First-principles data

When Al on C's site next to Sn on C's site in C (Fd-3m) (charge 0, spin 1/2, about Cs symmetry, nucleus: C with 4 C at 1.52 to 1.55 Å, 4.19 Å from the atom with the most spin) is calculated with HSE06, the isotropic ¹³C hyperfine coupling constant is 14.3 MHz, the b(¹³C) (where A∥ = a + 2b) is 1.17 MHz, the Voronoi atomic spin population ρ is 0.010 electrons, the s-projected spin magnetization within the atom's PAW sphere is 0.002 electrons and the p-orbital spin population in the atom's PAW sphere is 0.004 electrons.
We ran PBEsol on HSE06 geometries on Cd substituting for Si in 4H-SiC (4H polytype, charge 0, spin 1, on the hexagonal site of Si, about Cs symmetry, nucleus: C with 3 Si at 1.84 to 1.86 Å and 1 Cd at 2.20 Å, with the most spin, mean of 3 alike) and found that its isotropic ¹³C hyperfine coupling constant is 11.1 MHz, its b(¹³C) (where A∥ = a + 2b) is 14.0 MHz and its Voronoi atomic spin population ρ is 0.318 electrons.